Computed values

Formula & Space group & Functional & Result \\
\hline
Cu2Mg2Si & C2/c & r2SCAN meta-GGA & unscreened plasma energy of the conduction electrons 4.77 eV; lowest principal unscreened plasma frequency 4.50 eV; position of the lowest plasmon resonance 14.31 eV; Q_LSP (−ε′/ε″) at 633 nm 0.19; solar absorptance of an opaque sample 34 %; luminous transmittance of a 10 nm thick film 17 % \\
Al3Pd4Mn & R-3m & r2SCAN meta-GGA & unscreened plasma energy of the conduction electrons 6.48 eV; lowest principal unscreened plasma frequency 5.50 eV; position of the lowest plasmon resonance 17.20 eV; Q_LSP (−ε′/ε″) at 633 nm 0.79; solar absorptance of an opaque sample 31 %; luminous transmittance of a 10 nm thick film 46 % \\
Al2BaSi2 & Cmcm & r2SCAN meta-GGA & unscreened plasma energy of the conduction electrons 2.24 eV; lowest principal unscreened plasma frequency 1.77 eV; position of the lowest plasmon resonance 12.68 eV; solar absorptance of an opaque sample 53 %; luminous transmittance of a 10 nm thick film 18 %; hyperbolic bandwidth 0.02 eV \\
Cu4MgSc2Y & R-3m & r2SCAN meta-GGA & unscreened plasma energy of the conduction electrons 3.76 eV; lowest principal unscreened plasma frequency 3.64 eV; position of the lowest plasmon resonance 12.80 eV; Q_LSP (−ε′/ε″) at 633 nm 0.52; solar absorptance of an opaque sample 37 %; luminous transmittance of a 10 nm thick film 42 % \\
Ta2TiS6 & C2/m & r²SCAN+rVV10 & unscreened plasma energy of the conduction electrons 3.97 eV; lowest principal unscreened plasma frequency 1.34 eV; position of the lowest plasmon resonance 21.31 eV; solar absorptance of an opaque sample 60 %; luminous transmittance of a 10 nm thick film 52 %; hyperbolic bandwidth 0.48 eV \\
PrNi2 & Fd-3m & r2SCAN meta-GGA & unscreened plasma energy of the conduction electrons 3.36 eV; position of the lowest plasmon resonance 12.60 eV; solar absorptance of an opaque sample 37 %; luminous transmittance of a 10 nm thick film 15 %; avg. Im ε_inter for λ from 800 to 2500 nm 54 \\
La2Ni3CuSn4 & P-4m2 & r2SCAN meta-GGA & unscreened plasma energy of the conduction electrons 4.56 eV; lowest principal unscreened plasma frequency 4.09 eV; position of the lowest plasmon resonance 13.84 eV; solar absorptance of an opaque sample 46 %; luminous transmittance of a 10 nm thick film 34 %; hyperbolic bandwidth 0.00 eV \\
Ca2Pd2Al & Immm & r2SCAN meta-GGA & unscreened plasma energy of the conduction electrons 4.52 eV; lowest principal unscreened plasma frequency 2.74 eV; position of the lowest plasmon resonance 8.67 eV; Q_LSP (−ε′/ε″) at 633 nm 0.79; solar absorptance of an opaque sample 34 %; luminous transmittance of a 10 nm thick film 45 % \\
Zn2Rh4VHf & P4/mmm & r2SCAN meta-GGA & unscreened plasma energy of the conduction electrons 2.61 eV; lowest principal unscreened plasma frequency 2.49 eV; position of the lowest plasmon resonance 15.21 eV; solar absorptance of an opaque sample 45 %; luminous transmittance of a 10 nm thick film 21 %; hyperbolic bandwidth 0.00 eV \\
Sc2CuIn8 & P4/mmm & r2SCAN meta-GGA & unscreened plasma energy of the conduction electrons 4.65 eV; lowest principal unscreened plasma frequency 3.87 eV; position of the lowest plasmon resonance 12.08 eV; Q_LSP (−ε′/ε″) at 633 nm 0.46; solar absorptance of an opaque sample 30 %; luminous transmittance of a 10 nm thick film 16 % \\
Y4CuGa12 & Im-3m & r2SCAN meta-GGA & unscreened plasma energy of the conduction electrons 4.29 eV; position of the lowest plasmon resonance 14.26 eV; Q_LSP (−ε′/ε″) at 633 nm 0.47; solar absorptance of an opaque sample 29 %; luminous transmittance of a 10 nm thick film 13 %; avg. Im ε_inter for λ from 800 to 2500 nm 61 \\
CoSc2Si3 & Cm & r2SCAN meta-GGA & unscreened plasma energy of the conduction electrons 3.16 eV; lowest principal unscreened plasma frequency 2.69 eV; position of the lowest plasmon resonance 17.67 eV; Q_LSP (−ε′/ε″) at 633 nm 0.02; solar absorptance of an opaque sample 43 %; luminous transmittance of a 10 nm thick film 23 % \\
RhMg8Ge2 & C2/m & r2SCAN meta-GGA & unscreened plasma energy of the conduction electrons 3.16 eV; lowest principal unscreened plasma frequency 2.21 eV; position of the lowest plasmon resonance 13.15 eV; solar absorptance of an opaque sample 41 %; luminous transmittance of a 10 nm thick film 15 %; hyperbolic bandwidth 0.00 eV \\
Mo6Ta2Ti & P-31m & r2SCAN meta-GGA & unscreened plasma energy of the conduction electrons 6.65 eV; lowest principal unscreened plasma frequency 6.37 eV; position of the lowest plasmon resonance 10.87 eV; Q_LSP (−ε′/ε″) at 633 nm 0.14; solar absorptance of an opaque sample 33 %; luminous transmittance of a 10 nm thick film 17 % \\
Ca2MgPt3Ge4 & P-4m2 & r2SCAN meta-GGA & unscreened plasma energy of the conduction electrons 5.12 eV; lowest principal unscreened plasma frequency 4.47 eV; position of the lowest plasmon resonance 14.44 eV; Q_LSP (−ε′/ε″) at 633 nm 0.72; solar absorptance of an opaque sample 38 %; luminous transmittance of a 10 nm thick film 43 % \\
Ir4Sc4Y3 & Immm & r2SCAN meta-GGA & unscreened plasma energy of the conduction electrons 2.38 eV; lowest principal unscreened plasma frequency 1.86 eV; position of the lowest plasmon resonance 12.08 eV; solar absorptance of an opaque sample 47 %; luminous transmittance of a 10 nm thick film 31 %; hyperbolic bandwidth 0.00 eV \\